First-principles data

A Pd substitutional (Pd(V)) in body-centered cubic V (1 of 32 replaced) was studied in HSE06, where its density of states within about 0.4 eV of the Fermi level equals 1.093 states/eV per atom.